First-principles data

We ran rev-vdW-DF2 on H₂O* → OH* + H*, Ru(10-15), 1.2 chd nm⁻² precoverage (1.69 nm² cell, chd: 1,3-cyclohexadiene) (remark: this method missed its lab check on clean surfaces' barriers; any barrier to entering the layer is left out) and found that its ETS relative to the gas-phase reactant is -0.07 eV. When SiCl₄(a) → SiCl₃(a) + Cl(a) on Si-terminated NbSi₂(10-12) predosed to a coverage of 16.9 Nb atoms/nm² (1.53 nm² cell) is calculated with optB88-vdW//rev-vdW-DF2 (remark: the same calculation in rev-vdW-DF2 missed its lab check on clean surfaces' barriers; the surface itself rearranges; the layer rearranges into a lower form than its reference; the layer is metastable; only an estimate, as no saddle converged; a reactant or product has no intact minimum), the ETS relative to the gas-phase reactant is -0.92 eV and the transition-state destabilization relative to the clean surface, both energies referenced to the gas (positive = less stable) is -0.90 eV. When the reaction H2* → 2 H* on Ru/Si-terminated CsCl-type RuSi(110) precovered with 8.2 Cl per nm² (0.97 nm² cell) is calculated with optB88-vdW//rev-vdW-DF2 (remark: the same calculation in rev-vdW-DF2 missed its lab check on clean surfaces' barriers; the layer has a lower arrangement that the search missed; the surface itself rearranges; the search may have missed a lower arrangement of the layer), the ETS relative to the gas-phase reactant is 0.64 eV and the transition-state destabilization relative to the clean surface, both energies referenced to the gas (positive = less stable) is 0.78 eV. We ran rev-vdW-DF2 on the reaction O2* → 2 O* on Ir(111) precovered with 1.9 (Cp) per nm² (1.61 nm² cell) (remark: this method missed its lab check on clean surfaces' barriers; the layer has a lower arrangement that the search missed; any barrier to entering the layer is left out) and found that its ETS relative to the gas-phase reactant is -1.63 eV. We ran optB88-vdW//rev-vdW-DF2 on the reaction Mo(CH2CHCH2)Cp(CO)2* → Mo(CH2CHCH2)Cp(CO)* + CO* on Mo(110) precovered with 4.6 O per nm² (1.75 nm² cell) (remark: the same calculation in rev-vdW-DF2 missed its lab check on clean surfaces' barriers; any barrier to entering the layer is left out) and found that its ETS relative to the gas-phase reactant is -4.07 eV. When the surface reaction Co(CH₂CHCH₂)(CO)₃(a) → Co(CO)₃(a) + CH₂CHCH₂(a) on Si-terminated CoSi₂(111) with H preadsorbed at 8.1 atoms nm⁻² (1.49 nm² cell) is calculated with optB88-vdW//rev-vdW-DF2 (remark: the same calculation in rev-vdW-DF2 missed its lab check on clean surfaces' barriers; the layer has a lower arrangement that the search missed; a lower path may have been missed; any barrier to entering the layer is left out), the ETS relative to the gas-phase reactant is -1.04 eV. We ran rev-vdW-DF2 on Ni(CH₂CHCH₂)₂* dissociation to Ni(CH₂CHCH₂)(CH₂CCH₂)* + H* on the (100) face of Ni-terminated δ-Ni₂Si, axes chosen so that b < a < c, carrying 4.8 I per nm² (1.05 nm² cell) (remark: this method missed its lab check on clean surfaces' barriers; the barrier may be too high, as the path starts above the reactants' lowest state; the layer rearranges into a higher form than its reference, and a lower one may exist) and found that its ETS relative to the gas-phase reactant is 0.37 eV. When SiHCl₃(ads) → SiCl₃(ads) + H(ads) on Si-terminated PtSi(011), axes b < a < c, at an Pt precoverage of 17.7 nm⁻² (1.58 nm² cell) is calculated with r2SCAN+rVV10//rev-vdW-DF2 (remark: the same calculation in rev-vdW-DF2 missed its lab check on clean surfaces' barriers; the saddle is mainly another motion than the bond's breaking), the ETS relative to the gas-phase reactant is -0.81 eV. We ran optB88-vdW//rev-vdW-DF2 on MoF₆* → MoF₅* + F* over Si-terminated Mo₃Si(110) in the presence of 5.9 CH₃ per nm² (1.35 nm² cell) (remark: the same calculation in rev-vdW-DF2 missed its lab check on clean surfaces' barriers; the layer rearranges into a higher form than its reference, and a lower one may exist; any barrier to entering the layer is left out; DFT didn't follow the whole path) and found that its ETS relative to the gas-phase reactant is -1.27 eV. When SiClF₃(ads) → SiF₃(ads) + Cl(ads) on clean Si-terminated ZrSi₂(021), axes c < a < b is calculated with RPBE//rev-vdW-DF2 (remark: DFT didn't follow the whole path), the ETS relative to the gas-phase reactant is 1.23 eV. When Si₂H₆* → SiH₃SiH₂* + H* on Rh(111) with 2.5 Me-amd per nm² (1.57 nm² cell, Me-amd: N,N'-dimethylacetamidinate) is calculated with RPBE//rev-vdW-DF2 (remark: the saddle has no imaginary mode on a rigid slab; the saddle is mainly another motion than the bond's breaking; further bonds break past the saddle), the ETS relative to the gas-phase reactant is 0.92 eV. We ran RPBE//rev-vdW-DF2 on the reaction Ti(CH3)Cl3* → TiCl3* + CH3* on Si-terminated C54-TiSi2(111) precovered with 8.8 CH3 per nm² (1.36 nm² cell) (remark: the surface itself rearranges; the layer rearranges into a higher form than its reference, and a lower one may exist; may include a further rebuilding of the surface; only an estimate, as no saddle converged) and found that its ETS relative to the gas-phase reactant is 3.62 eV. When decomposition of adsorbed Al(CH₃)₃ to adsorbed Al(CH₃)₂ and adsorbed CH₃ on the Pt(111) surface is calculated with r2SCAN+rVV10//rev-vdW-DF2 (remark: the same calculation in rev-vdW-DF2 missed its lab check; a reactant or product has no intact minimum; further bonds break past the saddle), the ETS relative to the gas-phase reactant is -3.17 eV. When the reaction CuI* → Cu* + I* on Al-terminated θ-CuAl2(001) precovered with 21.9 Cu per nm² (1.46 nm² cell) is calculated with rev-vdW-DF2 (remark: this method missed its lab check on clean surfaces' barriers; the layer has a lower arrangement that the search missed; the barrier may be far too high, as the path may not begin at the reactant's lowest pose; the surface itself rearranges; counts from the reactant's rearranged layer; the top may be too high, as its layer is in a higher form than the reactant's; the layer is metastable; the top lies below the separated reactants or products), the ETS relative to the gas-phase reactant is -2.88 eV and the transition-state destabilization relative to the clean surface, both energies referenced to the gas (positive = less stable) is 0.00 eV. We ran rev-vdW-DF2 on the reaction AlH(CH3)2* → Al(CH3)2* + H* on Al/Ir-terminated IrAl(110) precovered with 9.8 F per nm² (1.02 nm² cell) (remark: this method missed its lab check on clean surfaces' barriers; the layer has a lower arrangement that the search missed; the saddle has no imaginary mode on a rigid slab; the surface itself rearranges; the layer rearranges into a higher form than its reference, and a lower one may exist; the search may have missed a lower arrangement of the layer; may include a further rebuilding of the surface) and found that its ETS relative to the gas-phase reactant is -3.77 eV. We ran RPBE//rev-vdW-DF2 on MoF₆* → MoF₅* + F* on I-precovered, Si-terminated tetragonal MoSi₂(112) (4.8 I/nm²) (1.24 nm² cell) (remark: the surface itself rearranges; the layer rearranges into a higher form than its reference, and a lower one may exist; any barrier to entering the layer is left out) and found that its ETS relative to the gas-phase reactant is 0.65 eV. We ran optB88-vdW//rev-vdW-DF2 on I elimination, SiI₃N(C(CH₃)(NCH₃))(CH₃)* → SiI₂N(C(CH₃)(NCH₃))(CH₃)* + I*, on Ni/Si-terminated NiSi(010) (b < a < c axis convention) (remark: the same calculation in rev-vdW-DF2 missed its lab check) and found that its ETS relative to the gas-phase reactant is -1.80 eV. We ran r2SCAN+rVV10//rev-vdW-DF2 on the decomposition of SiH₃N(CH₃)₂* to SiH₂N(CH₃)₂* + H* over Co/Si-terminated CoSi(100) in the presence of preadsorbed atomic chlorine (8.5 atoms/nm²) (1.17 nm² cell) (remark: the same calculation in rev-vdW-DF2 missed its lab check on clean surfaces' barriers; the surface itself rearranges; the energy of spin polarization is rev-vdW-DF2's; the layer rearranges into a higher form than its reference, and a lower one may exist; any barrier to entering the layer is left out; the slab's lower magnetic state isn't used) and found that its ETS relative to the gas-phase reactant is 0.21 eV. When the reaction Al(CH3)2Cl* → Al(CH3)2* + Cl* on Al-terminated γ-TiAl(110) precovered with 6.6 I per nm² (1.37 nm² cell) is calculated with rev-vdW-DF2 (remark: this method missed its lab check on clean surfaces' barriers; the surface itself rearranges; the layer rearranges into a higher form than its reference, and a lower one may exist; may include a further rebuilding of the surface; any barrier to entering the layer is left out), the ETS relative to the gas-phase reactant is -0.18 eV. When SiI₂* dissociation to SiI* + I* over Si-precovered, Si-terminated TaSi₂(10-12) (15.7 adatoms/nm²) (1.53 nm² cell) is calculated with r2SCAN+rVV10//rev-vdW-DF2 (remark: the same calculation in rev-vdW-DF2 missed its lab check on clean surfaces' barriers; the barrier may be too high, as the path starts above the reactants' lowest state; counts from the reactant's rearranged layer; the top may be too high, as its layer is in a higher form than the reactant's; the layer is metastable), the ETS relative to the gas-phase reactant is -2.37 eV. We ran RPBE//rev-vdW-DF2 on the reaction Rh(CH2CHCH2)(CO)2* → Rh(CH2CHCH)(CO)2* + H* on Si-terminated MnP-type RhSi(011) (axes b < a < c) precovered with 20.2 Rh per nm² (1.58 nm² cell) (remark: the barrier may be too high, as the path starts above the reactants' lowest state) and found that its ETS relative to the gas-phase reactant is -1.66 eV. When the reaction Al(N(CH3)2)3* → Al(N(CH3)2)2* + N(CH3)2* on Al/Ni-terminated NiAl(110) precovered with 1.2 iPr-dad per nm² (1.64 nm² cell, iPr-dad: 1,4-diisopropyl-1,4-diazabutadiene) is calculated with rev-vdW-DF2 (remark: this method missed its lab check on clean surfaces' barriers; any barrier to entering the layer is left out), the ETS relative to the gas-phase reactant is -1.15 eV. We ran RPBE//rev-vdW-DF2 on the elementary step HBr* → Br* + H* on the Al-terminated Al₃Ti(110) surface bearing 8.6 pre-adsorbed Br per nm² (1.4 nm² cell) (remark: the layer has a lower arrangement that the search missed; the surface itself rearranges; counts from the reactant's rearranged layer; may include a further rebuilding of the surface) and found that its ETS relative to the gas-phase reactant is 1.56 eV and its transition-state destabilization relative to the clean surface, both energies referenced to the gas (positive = less stable) is 1.41 eV. We ran RPBE//rev-vdW-DF2 on the reaction Al(N(CH3)2)3* → Al(N(CH3)2)2* + N(CH3)2* on Al-terminated RuAl(100) precovered with 1.9 Me-amd per nm² (1.61 nm² cell, Me-amd: N,N'-dimethylacetamidinate) and found that its ETS relative to the gas-phase reactant is 0.90 eV and its transition-state destabilization relative to the clean surface, both energies referenced to the gas (positive = less stable) is 1.41 eV.